Computed values

Calculations on La2ZnSn [P21/m] with r2SCAN yield a g(E_F) of 0.63 per eV per atom.
With r2SCAN, we obtain for tetragonal URh2Ge2 [P4/nmm] a g(E_F) of 0.68 per eV per atom.
Calculations on orthorhombic InSn2Se3 [Immm] with r2SCAN+rVV10 yield a g(E_F) of 0.23 per eV per atom.
With r2SCAN, we obtain for tetragonal Ti3Co2Ga [P4/mmm] a g(E_F) of 0.57 per eV per atom.